Computed values

Formula  Space group  Case  Theory  Remark  Surface energy [J/m^2]
ordered Sn0.5Si0.5O2(001)  P-421m  11.9 Å thick film  MACE-MPA-0 (machine-learned potential)  -  2.25
lautite (CuAsS)  -  (001) face, 5.4 Å thick film  DFT (r2SCAN)  -  0.94
ordered Sc0.5In0.5N(110)  P4/mmm  6.8 Å thick film  PET-MAD-S 1.6 (machine-learned potential)  -  1.14
Ti2CN  R-3m  (10-10) surface, 3.5 Å film  r2SCAN+rVV10  doubtful: it includes the strain energy of another functional's geometry  3.17
AuCuIn2O4(010)  C2/m  5.0 Å thick film  PBE+D3(BJ)  doubtful: it includes the strain energy of another functional's geometry  1.13
Zr3C2N(10-10)  P6322  4.9 Å thick film  DFT (LDA)  doubtful: it includes the strain energy of another functional's geometry  3.14
ZnGeN2 (zinc germanium nitride)  P21/c  (010) face, 6.4 Å thick film  DFT (PBEsol)  -  1.43
ordered Hf0.2Ti0.8N(001)  Immm  7.6 Å thick film  DFT (PBE)  -  2.63
HfTaNbC3(11-20)  P3m1  4.8 Å thick film  MACE-MPA-0 (machine-learned potential)  -  2.96
Al6C3SeS2(10-10)  P31m  15.5 Å thick film  DFT (PBEsol)  -  1.13
Ca2SbBr(11-20)  P-6m2  10.6 Å thick film  AM05  -  0.11
Na2AgSn(10-10)  P63/mmc  8.4 Å thick film  WC  doubtful: it includes the strain energy of another functional's geometry  0.69